| crystal | method | remark | minimum energy thermochemically required for the reaction at 0 K [eV] |
|---|---|---|---|
| gas-phase ion-pair formation e⁻ + Mg(EtCp)2 → Mg(EtCp)⁺ + EtCp⁻ + e⁻ | ωB97M-V//ωB97X-D3(BJ) | not checked against measurements | 8.13 |
| appearance of Cl⁺ from gaseous BeCl₂ under electron impact (co-products: BeCl + 2 e⁻) | CCSD(T)//ωB97X-D3(BJ) | not checked against measurements | 18.47 |
| gas-phase dissociative ionization e⁻ + Sn(nBu)Cl2 → Sn(nBu)Cl + Cl⁺ + 2 e⁻ | PBE0-D3(BJ)//ωB97X-D3(BJ) | not checked against measurements | 15.60 |
| Br atom elimination from MoClBr₂ upon gas-phase electron capture to leave the MoClBr⁻ anion | r2SCAN-D4//ωB97X-D3(BJ) | not checked against measurements | 1.00 |